Relaxed structures from a DFT study of the aqueous cleavage of the In-N bond of InCl2(H2O)-NHIn(OH)2(H2O) (a cluster model of InN) by HF with H3O⁺; 3 further explicit waters, its parts already together

They can include metastable forms and fragments. Learned potentials proposed many of the starting structures.

The reactants' complex (2 Cl, 1 F, 17 H, 2 In, 1 N and 8 O atoms, charge +1, singlet), relaxed in B3LYP-D4 in a continuum of water:
31
pbc="F F F"
O -1.034 1.018 1.392
In 0.07 0.036 -0.297
O 1.299 1.872 -0.645
O 1.678 -0.484 1.123
N -1.502 0.608 -1.698
In -3.525 0.134 -1.109
O 1.201 -1.233 -1.721
Cl -4.365 -1.702 -2.424
Cl -5.03 2.005 -1.248
F 3.507 1.066 0.25
O 3.722 -0.571 -1.754
O -3.208 -0.473 0.862
O -0.98 -1.822 0.448
O 0.563 0.299 3.498
H -1.931 0.588 1.428
H 2.251 1.678 -0.344
H 2.487 0.077 0.906
H 1.408 -0.255 2.047
H -1.312 0.17 -2.606
H 0.864 -1.194 -2.631
H 2.191 -1.011 -1.769
H 4.309 -1.307 -1.522
H -1.069 -2.521 -0.22
H 3.752 0.055 -0.977
H -1.433 1.619 -1.861
H -0.587 0.827 2.253
H -4.022 -0.684 1.343
H 1.345 2.139 -1.578
H -1.912 -1.538 0.691
H 0.999 0.98 4.036
H 0.265 -0.377 4.128

The products' complex (2 Cl, 1 F, 17 H, 2 In, 1 N and 8 O atoms, charge +1, singlet), relaxed in B3LYP-D4 in a continuum of water:
31
pbc="F F F"
O 1.152 2.399 1.088
In 0.098 0.638 0.74
O -1.653 1.75 -0.175
O 0.858 0.343 -1.338
N -1.214 -1.152 0.664
In 1.365 -3.515 -1.045
O 1.704 -0.665 1.605
Cl 2.818 -5.345 -1.54
Cl -0.697 -3.545 -2.273
F 2.281 -1.799 -1.73
O -0.506 4.169 0.003
O 1.056 -3.071 0.943
O -0.794 0.972 2.834
O -1.512 0.586 -2.682
H 2.007 2.37 0.633
H -1.753 1.454 -1.111
H 0.099 0.332 -1.97
H 1.397 -0.478 -1.499
H -1.612 -1.278 -0.271
H 2.594 -0.428 1.297
H 1.561 -1.645 1.373
H -0.847 4.769 0.684
H -1.764 1.027 2.862
H 0.203 3.622 0.454
H -1.994 -1.088 1.323
H -0.67 -1.998 0.888
H 1.327 -3.798 1.525
H -1.407 2.715 -0.2
H -0.474 1.792 3.247
H -2.041 -0.216 -2.818
H -1.581 1.084 -3.512

An intermediate (2 Cl, 1 F, 17 H, 2 In, 1 N and 8 O atoms, charge +1, singlet), relaxed in B3LYP-D4 in a continuum of water:
31
pbc="F F F"
O 0.723 -1.212 1.569
In -0.691 -0.406 0.209
O -1.353 -2.433 -0.506
O -0.654 1.653 1.107
N 0.777 -0.025 -1.376
In 2.328 1.382 -0.837
O -2.38 0.384 -1.077
Cl 1.371 3.243 -2.247
Cl 4.627 1.581 -1.541
F 1.846 2.384 0.927
O 0.287 -3.804 1.052
O 2.962 -0.307 0.606
O -2.388 -0.688 1.7
O -1.622 2.958 -1.097
H 0.53 -0.952 2.483
H -1.227 -2.567 -1.46
H -1.082 2.277 0.473
H 0.288 1.975 1.171
H 0.298 0.3 -2.22
H -2.218 1.348 -1.258
H -2.434 -0.053 -1.942
H 0.583 -2.899 1.353
H -2.757 -1.588 1.7
H 1.065 -4.209 0.639
H 1.214 -0.919 -1.626
H 2.144 -0.671 1.088
H 3.584 -0.019 1.293
H -0.772 -3.108 -0.041
H -2.118 -0.517 2.618
H -2.166 3.752 -1.212
H -0.769 3.14 -1.547

The products' complex (2 Cl, 1 F, 17 H, 2 In, 1 N and 8 O atoms, charge +1, singlet), relaxed in B3LYP-D4 in a continuum of water:
31
pbc="F F F"
O 0.109 1.647 0.218
In -1.581 0.409 0.167
O 2.232 0.736 -0.821
O -0.915 -0.543 -1.756
N -3.597 -0.557 0.009
In 2.813 -1.387 -0.439
O -0.749 -0.993 1.502
Cl 4.054 -1.291 -2.581
Cl 3.605 -3.583 0.352
F 1.012 -2.101 -1.276
O -2.594 1.954 -1.258
O 1.77 -1.028 1.488
O -2.55 1.7 1.829
O 4.552 -0.379 0.734
H -0.081 2.511 -0.178
H 2.209 0.951 -1.767
H -1.596 -1.041 -2.236
H -0.151 -1.184 -1.594
H -3.836 -0.776 -0.962
H 0.725 -1.024 1.472
H -1.104 -1.883 1.36
H -1.946 2.494 -1.742
H -1.933 2.371 2.167
H -3.162 2.592 -0.794
H -4.34 0.047 0.375
H -3.633 -1.435 0.536
H 2.038 -0.188 1.892
H 1.347 1.097 -0.409
H -2.829 1.192 2.61
H 4.726 0.53 0.435
H 5.405 -0.841 0.668

The reactants' complex (2 Cl, 1 F, 17 H, 2 In, 1 N and 8 O atoms, charge +1, singlet), relaxed in B3LYP-D4 in a continuum of water:
31
pbc="F F F"
O 2.312 0.816 -1.104
In 0.768 -0.551 -0.19
O 1.733 -2.164 -1.453
O 0.812 -2.99 2.496
N 0.058 1.202 0.922
In -1.956 1.774 0.447
O -0.322 -0.098 -2.123
Cl -3.202 3.303 1.816
Cl -3.344 0.955 -1.388
F 0.687 2.233 -2.459
O -0.714 -1.838 0.612
O -2.442 -0.156 1.612
O 2.335 -1.2 1.283
O -0.993 3.335 -0.911
H 2.941 0.363 -1.689
H 1.181 -2.436 -2.208
H 0.488 -2.779 3.385
H 0.11 -2.662 1.868
H 0.105 0.99 1.923
H -1.291 -0.031 -2.019
H -0.021 0.822 -2.402
H -3.363 -0.456 1.545
H 1.902 -1.872 1.891
H -1.064 -2.448 -0.055
H 0.688 1.994 0.768
H 1.804 1.472 -1.68
H -1.861 -0.903 1.236
H 1.935 -2.982 -0.966
H 2.652 -0.476 1.848
H -1.615 3.852 -1.447
H -0.322 2.929 -1.558
